- Ru(C2H5)(CO)2* fragmentation step giving Ru(C2H5)(CO)* + CO* on an Ru(0001) slab: RPBE//rev-vdW-DF2 (remark: this method puts whole depositions too far uphill) reaction energy at infinite separation of the adsorbed species -0.05 eV
- clean Mo(110), reaction Mo-[C5H13O2Si]* + MoO2Cl2 → Mo-MoOCl2(O[C5H13O2Si])* at a full inhibitor layer of trimethoxy(propyl)silane (bound by Si(nPr)(OMe)3 → SiC5H13O2* + CH2O* + ½ H2; 2.0 per nm²), 1.54 nm² cell: rev-vdW-DF2//r2SCAN+rVV10 (remark: not checked against measurements) ΔE_rxn (separated reactants → adsorbed products) -1.77 eV